Simulation summary

At the r2SCAN meta-GGA level, cubic AlSi7C8 (F-43m, no. 216) shows a magnetization M of 0.0 Bohr magnetons per atom.
According to G0W0 with the Bethe-Salpeter equation (from r2SCAN), uzonite (As4S5) (remark: estimated for the indirect exciton, with the direct one at 2.83 eV) has a calculated G0W0+BSE optical gap of 2.46 eV.
At the optB86b-vdW level, trigonal BiInS2 (P-3m1, no. 164) shows a magnetization M of 0.0 Bohr magnetons per atom.
At the r2SCAN+U level, Ni10Ge3O16 (R-3m) (remark: the magnetic order is undecided) shows a magnetization M of 0.3 Bohr magnetons per atom.
According to DFT (PBEsol), rhombohedral Ti3Cr4C7 (R-3m, no. 166) has a formation energy of -0.4 eV per atom.
At the r2SCAN+rVV10 level, orthorhombic RhPS (Pca21, no. 29) shows a formation energy of -0.9 eV per atom.
According to Boltzmann equation in PET-MAD, on a structure that the potential relaxed and DFT didn't, monoclinic Ba2Sr2AlAsO8 (Pc, no. 7) (temperature: 300) has a mean LTC at 300 K (phonon Boltzmann equation, machine-learned force field) of 0.88 W/(m·K), a largest eigenvalue of the κ_l tensor at 300 K (MLIP + BTE) of 0.97 W/(m·K), a smallest principal value of the MLIP-based BTE lattice thermal conductivity tensor at 300 K of 0.78 W/(m·K), an anisotropy factor κ_lat(max)/κ_lat(min) at T = 300 K from the BTE with MLIP force constants of 1.25, a direction-averaged LTC in the isotopically pure limit at 300 K (MLP-based phonon BTE) of 0.88 W/(m·K) and a mean relative phonon linewidth at 300 K (BTE, machine-learning potential) of 5.18 %.
At the r2SCAN with spin-orbit coupling level, TlAuO2 (Imma) shows an E_inv (r2SCAN, negative for inverted bands) of 0.83 eV.
At the r2SCAN meta-GGA level, a (110) slab of cubic AgZn3 (Pm-3m, no. 221) shows a work function φ of 4.4 eV.
According to r2SCAN+rVV10, a (151) slab of orthorhombic Ba3Bi2O (Cmcm, no. 63) (remark: perhaps lowered by a distortion) has a surface formation energy of 0.6 J/m².
According to r2SCAN+U, a (110) slab of inverse trirutile Cr2WO6 (P42/mnm, no. 136) (different surface termination) has a surface formation energy of 1.3 J/m².
At the perturbation theory (r2SCAN+U) level, monoclinic Cd2NiO4 (C2/m, no. 12) (temperature: 600, bands: hse06, carriers: holes, doping: 19) shows a high-frequency dielectric constant used as input to AMSET of 8.2.
At the r2SCAN+U level, cubic TiOTe (P213, no. 198) shows a cell volume per atom of 17 Å^3/atom.
According to r2SCAN meta-GGA, rhombohedral TiNbRu2 (R-3m, no. 166) has a cell volume per atom of 15 Å^3/atom.
According to DFT (PBEsol), the (111) surface of BaPdS (P213) has a surface formation energy of 0.6 J/m².
According to r2SCAN+rVV10, monoclinic Ba3MgTe2S3 (P21, no. 4) has a formation energy of -1.8 eV per atom.